We ran GGA-PBEsol on the band of the bend of CH bonded to two C and Hf (mixed with the C-C stretch of CH bonded to two C and Hf; the 2nd highest in wavenumber of 5 such; 2 modes per cell) at the reacting site before the step O-H* + O-Hf(C5H5)(NMe2)2* → (O)2Hf(C5H5)(NMe2)* + HNMe2 (earlier: HfCp(NMe2)3 binds at O-H and loses NMe2 as HNMe2) on amorphous SiO2 with 4.1 OH per nm² (1.5 nm² cell) (remark: not checked against measurements; one small patch, and a learned potential made the glass; rough, from few k-points) and found that its IR intensity per cell summed over both in-plane directions is 1.8 km/mol.

We ran GGA-PBEsol on the band of the Ge-H stretch of GeH bonded to Ge and two Si (one mode per cell) at the reacting site after the step SiH2Cl2(g) → SiHCl2* + H* (at the two atoms of one dimer (bare Ge and bare Ge)) on adsorbate-free Si(001)-(2x1) (2.4 nm² cell) (remark: not checked against measurements; the product may have lower forms; rough, from few k-points) and found that its IR intensity per cell summed over both in-plane directions is 13 km/mol.